GGA-PBE predicts that CCo2Ta4 (space group Fd-3m, no. 227) has a largest spin moment on one atom of 0.650 μB.